Computed values

Experimentally, BiNaO3 (R-3) has a band gap of 2.53 eV. With hybrid DFT (HSE06), we obtain for BiNaO₃ (Pnma) a computed electronic band gap of 1.48 eV.
With DFT (r2SCAN), we obtain for PdRhMnSb (F-43m) an average volume per atom of 16.0 A^3/atom.
With r2SCAN+rVV10, we obtain for AlNaS₂ (Pna2₁) a theoretical density of 2.13 g/cm³, a ΔE vs. competing phases of 9 meV/atom and an atomization energy per atom of 4.16 eV atom⁻¹.
Calculations on Mn₂NiNaO₆ (Cmcm) with DFT (r2SCAN) yield a formation energy of -1.82 eV atom⁻¹.